Calculated properties

Crystal; Space group; Case; expt.; Method; Result
monoclinic Fe7Ge; C2/m, no. 12; -; -; r2SCAN+rVV10; "density 8.17 g/cm³; energy above competing phases -5 meV/atom; cohesive energy 4.89 eV/atom; states at Fermi level 0.40 per eV per atom"
orthorhombic YSbSe4; Pnma, no. 62; -; -; r2SCAN+rVV10; "density 5.54 g/cm³; energy above competing phases 16 meV/atom; cohesive energy 4.02 eV/atom"
orthorhombic Pd2ZrO6; Pca2_1, no. 29; NM calculation; -; r2SCAN+U; density 6.78 g/cm³
Ni3Ta7O19; P63/m; -; -; r²SCAN; "density 8.59 g/cm³; energy above competing phases 122 meV/atom; cohesive energy 6.89 eV/atom"
trigonal Re2MnB2; P-3m1, no. 164; -; -; r²SCAN; "density 13.21 g/cm³; energy above competing phases 182 meV/atom; cohesive energy 6.31 eV/atom; states at Fermi level 0.51 per eV per atom"
orthorhombic TaSiO4; Pmma, no. 51; -; -; r²SCAN; "density 6.02 g/cm³; energy above competing phases 185 meV/atom; cohesive energy 6.78 eV/atom; states at Fermi level 0.08 per eV per atom"
tetragonal CuFeS2; I-42d, no. 122; -; density = 4.2 g/cm³; r²SCAN; "density 4.23 g/cm³; energy above competing phases -39 meV/atom; cohesive energy 4.16 eV/atom"
LaGe3N5; P21/c; -; -; r²SCAN; "density 5.83 g/cm³; cohesive energy 4.96 eV/atom"
triclinic BaY2WTe6; P-1, no. 2; -; -; r²SCAN; "density 5.73 g/cm³; energy above competing phases 77 meV/atom; cohesive energy 4.44 eV/atom; states at Fermi level 0.17 per eV per atom"
rocksaline MgWN2; -; -; -; r²SCAN; "density 10.13 g/cm³; energy above competing phases -198 meV/atom; cohesive energy 5.89 eV/atom"
tetragonal ZrTi2Si; P4_2/n, no. 86; -; -; r²SCAN; "density 4.95 g/cm³; energy above competing phases 109 meV/atom; cohesive energy 5.45 eV/atom; states at Fermi level 0.69 per eV per atom"
tetragonal Co5Al2Te3; P4/mmm, no. 123; -; -; r2SCAN+rVV10; "density 6.67 g/cm³; energy above competing phases 215 meV/atom; cohesive energy 4.08 eV/atom; states at Fermi level 0.39 per eV per atom"